DFT results

orthorhombic SnAl2S4 (Cccm)
functional: r2SCAN+rVV10
crystallographic density D_x: 3.20 g/cm^3
cohesive energy per atom: 4.34 eV atom⁻¹

tetragonal BeCu2GeS4 (I-42m)
functional: DFT (r2SCAN)
crystallographic density D_x: 4.08 g/cm^3
energy above the convex hull of competing phases: 26 meV/atom
cohesive energy per atom: 4.00 eV atom⁻¹

orthorhombic Zr4BN (Imma)
functional: DFT (PBEsol)
crystallographic density D_x: 6.31 g/cm^3
energy above the convex hull of competing phases: 80 meV/atom
N(E_F): 0.34 per eV per atom

monoclinic Ca6Ge8SbO24 (C2)
functional: DFT (r2SCAN)
crystallographic density D_x: 4.70 g/cm^3
energy above the convex hull of competing phases: 49 meV/atom
cohesive energy per atom: 5.24 eV atom⁻¹

tetragonal Tc4ScGe2 (P42/mnm)
functional: DFT (PBEsol)
crystallographic density D_x: 8.90 g/cm^3
energy above the convex hull of competing phases: 21 meV/atom
N(E_F): 0.58 per eV per atom

rhombohedral AuBaC6 (R3m)
functional: r2SCAN+rVV10
crystallographic density D_x: 5.85 g/cm^3
energy above the convex hull of competing phases: 9 meV/atom
cohesive energy per atom: 6.75 eV atom⁻¹
N(E_F): 0.22 per eV per atom

tetragonal Be2RuV (I4/mmm)
functional: DFT (r2SCAN)
crystallographic density D_x: 6.48 g/cm^3
cohesive energy per atom: 4.84 eV atom⁻¹
N(E_F): 0.41 per eV per atom

orthorhombic Zr2GeSiSbTe (Pmm2)
functional: DFT (r2SCAN)
crystallographic density D_x: 6.99 g/cm^3
energy above the convex hull of competing phases: 42 meV/atom
cohesive energy per atom: 4.86 eV atom⁻¹
N(E_F): 0.27 per eV per atom

triclinic MgRb2S3 (P-1)
functional: r2SCAN+rVV10
crystallographic density D_x: 2.74 g/cm^3
energy above the convex hull of competing phases: 46 meV/atom
cohesive energy per atom: 3.39 eV atom⁻¹

hexagonal Ti3C2Bi (P63/mmc)
functional: DFT (r2SCAN)
crystallographic density D_x: 7.48 g/cm^3
energy above the convex hull of competing phases: 53 meV/atom
cohesive energy per atom: 6.00 eV atom⁻¹
N(E_F): 0.49 per eV per atom

Sr2Mo6O(OH)2S5 (P21/m)
functional: DFT (PBEsol)
crystallographic density D_x: 4.92 g/cm^3
energy above the convex hull of competing phases: 93 meV/atom
N(E_F): 0.04 per eV per atom

rhombohedral Bi13Tm3O24 (R3)
functional: DFT (r2SCAN)
crystallographic density D_x: 8.77 g/cm^3
energy above the convex hull of competing phases: 13 meV/atom